DFT results

SnGe5C2 [Cmm2], at 8 GPa
functional: GFN1-xTB (tight binding)
remark: doubtful: it relaxed to a cell whose proportions differ from the given one's by over 8%
volume: 16.1 Å3/atom

Au [Fm-3m], +0.75% uniaxial strain along [111]
functional: DFT-r2SCAN
D(E) averaged from about 0.2 eV below to about 0.2 eV above EF: 0.270 states/eV per atom
avg. Fermi velocity vF: 14.26 10⁵ m/s
ħω_p (directional average): 9.170 eV
intraband plasma frequency ωp (E ∥ ab): 9.188 eV
unscreened plasma frequency along c: 9.134 eV
directionally averaged resistivity–mean free path product: 8.476 10⁻¹⁶ Ω m²
lab value: unstrained Au (Fm-3m): plasma energy 9.06 eV (Drude fit to measured dielectric function), plasma energy 9 eV (Drude, interband term separate), plasma energy 8.9 eV (Drude fit with constant interband permittivity)

BaCa2Br6 [P-31m], +1.2% uniaxial strain along [0001]
functional: DFT-HSE06
calculated direct band gap: 5.933 eV
strain-induced change in total energy: 0.214 meV atom⁻¹
uniaxial normal stress (compression negative): 0.154 GPa

SrMgRh2N2 [P4/mmm]
functional: DFT-r2SCAN
incompressibility: 111 GPa

LiHgI3 [C2/m, monoclinic]
functional: rVV10
lowest Γ-point phonon frequency excluding acoustic modes (imaginary reported as negative): 17.44 cm⁻¹

CdMg3SeTe3 [Amm2, orthorhombic]
functional: DFT-r2SCAN
harmonic average of the effective mass of holes over crystal directions: 0.426 m_0

AgCuBi [I4mm, tetragonal]
functional: optB86b-vdW
D(E) averaged from about 0.2 eV below to about 0.2 eV above EF: 0.289 states/eV per atom
avg. Fermi velocity vF: 10.73 10⁵ m/s

Sc3BPb [Pm-3m, cubic]
functional: DFT-PBEsol
formation energy: -0.55 eV/atom

W6PtAg [Pm-3, cubic]
functional: DFT-PBEsol
D(E) averaged from about 0.2 eV below to about 0.2 eV above EF: 0.911 states/eV per atom

Ti [P6/mmm, hexagonal], uniaxial [1-100] strain of -2.4%
functional: DFT-HSE06
remark: without LO-TO splitting
ω_max(Γ): 253 cm⁻¹

CdZn4O5 [I4/mmm, tetragonal], at the lattice parameters of MgZn4O5
functional: HSE06+BSE
real part of the complex refractive index at 589 nm with excitonic effects: 2.210

PbZnSSe [P6_3mc, hexagonal]
functional: DFT-HSE06
calculated band gap: 1.20 eV

Pt7Ag [Fm-3m, cubic]
functional: DFT-PBEsol
GH: 82.16 GPa
Hill Young's modulus EH: 223.5 GPa
C11: 347.0 GPa
C12: 225.3 GPa
C44: 100.5 GPa
Poisson's ratio (Hill): 0.360

WP2 [Cmc2_1, orthorhombic], +2% equibiaxial strain in (001), other strain components zero
functional: HISS
D(E) averaged from about 0.2 eV below to about 0.2 eV above EF: 0.143 states/eV per atom
strain-induced change in total energy: 18.89 meV atom⁻¹
mean in-plane normal stress in the tension-positive convention: 10.01 GPa

Ta2PtGa3 [R-3m, rhombohedral]
functional: HISS
lowest Γ-point phonon frequency excluding acoustic modes (imaginary reported as negative): 40.34 cm⁻¹

V3Cu4 [P6/mmm, hexagonal]
functional: DFT (LDA)
volume: 12.0 Å3/atom